Calculated properties

crystal & theory & result \\
\hline
ZrCl$_{3}$F + HF → ZrCl$_{2}$F$_{2}$ + HCl (gas-phase protonolysis) & ωB97X-D3(BJ) & S(TS) − S(separated reactants) at 298 K and 1 bar on the singlet spin surface -138.4 J/(mol K); ZPE correction to the singlet barrier height measured from the isolated reactants -3.7 kJ mol⁻¹ \\
gas-phase reaction MoOCl₃ + (CH₃)₂NNH₂ → MoO(CH₃N(CH₃)NH)Cl₂ + HCl & ωB97X-D3(BJ) & ΔS‡ (298 K, 1 bar, doublet path, vs. separated reactants) -199.8 J/(mol K); ZPE contribution to ΔH‡ relative to the separated reactants on the doublet surface -6.5 kJ mol⁻¹ \\
SiCl(CH$_{3}$)$_{3}$ + PH$_{3}$ → CH$_{3}$SiCl(CH$_{3}$)PH$_{2}$ + CH$_{4}$ (gas-phase protonolysis) & ωB97X-D3(BJ) & S(TS) − S(separated reactants) at 298 K and 1 bar on the singlet spin surface -150.1 J/(mol K); ZPE correction to the singlet barrier height measured from the isolated reactants 3.0 kJ mol⁻¹ \\
the gas-phase protolysis Pt(MeCp)(CH3)I2 + HI → Pt(MeCp)I3 + CH4 & ωB97X-D3(BJ) & S(TS) − S(separated reactants) at 298 K and 1 bar on the singlet spin surface -152.5 J/(mol K); ZPE correction to the singlet barrier height measured from the isolated reactants -1.2 kJ mol⁻¹ \\
the gas-phase protolysis Ga(CH3)2(NH2) + NH3 → Ga(CH3)(NH2)2 + CH4 & ωB97X-D3(BJ) & S(TS) − S(separated reactants) at 298 K and 1 bar on the singlet spin surface -143.2 J/(mol K); ZPE correction to the singlet barrier height measured from the isolated reactants -5.0 kJ mol⁻¹ \\
gas-phase addition Mo((CH3)3CN)2Cl2 + H2O → Mo((CH3)3CNH)((CH3)3CN)(OH)Cl2 & ωB97X-D3(BJ) & S(TS) − S(separated reactants) at 298 K and 1 bar on the singlet spin surface -166.5 J/(mol K); ZPE correction to the singlet barrier height measured from the isolated reactants 1.0 kJ mol⁻¹ \\
bimolecular oxidative-addition reaction between IrH(PF$_{3}$)$_{3}$(g) and NH$_{3}$(g) producing IrH$_{2}$(NH$_{2}$)(PF$_{3}$)$_{3}$(g) & ωB97X-D3(BJ) & S(TS) − S(separated reactants) at 298 K and 1 bar on the singlet spin surface -156.5 J/(mol K); ZPE correction to the singlet barrier height measured from the isolated reactants -2.3 kJ mol⁻¹ \\
SiHCl$_{3}$ + PH$_{3}$ → PH$_{2}$SiCl$_{3}$ + H$_{2}$ (gas-phase protonolysis) & ωB97X-D3(BJ) & S(TS) − S(separated reactants) at 298 K and 1 bar on the singlet spin surface -145.3 J/(mol K); ZPE correction to the singlet barrier height measured from the isolated reactants -3.3 kJ mol⁻¹ \\